Simulation summary

## Fe<sub>2</sub>ThGe<sub>2</sub>(101) in I4/mmm, tetragonal, 3.8 Å thick film
GGA-PBEsol results
net spin moment: 0.17 μB/atom

## Au<sub>8</sub>Co in I4/mmm, tetragonal
r²SCAN results
remark: not the ground state
mean atomic volume: 17.0 Å3/atom